| Crystal | Functional | Si-Br bond length to the leaving ligand in the reactant [angstrom] | Total Wiberg-Mayer bond index to the leaving ligand | Reciprocal of the compliance constant of the bond that breaks [N/m] | Total Bader charge of the departing ligand in the reactant complex [e] | Vertical electronic dissociation energy (unrelaxed fragments) [kJ mol⁻¹] |
|---|---|---|---|---|---|---|
| gas-phase reaction SiHBr3 → SiHBr2 + Br | PBE0-D3(BJ) | 2.196 | 0.95 | 239 | -0.68 | 387 |